Simulation summary

r²SCAN+D4 gives tetragonal AsCsK$_{2}$O$_{4}$ (I$\bar{4}$2m) (at 2.5 GPa) a calculated band-gap energy of 4.57 eV.
optB88-vdW gives monoclinic ordered SnSe$_{0.6}$Te$_{0.4}$ (C2/m) a calculated band-gap energy of 0.00 eV.
HSE03 gives Ti4Co7Ni (P2/m) a calculated band-gap energy of 0.00 eV.
hybrid DFT (HSE06) gives SrSiO3 (P212121) a calculated band-gap energy of 6.49 eV.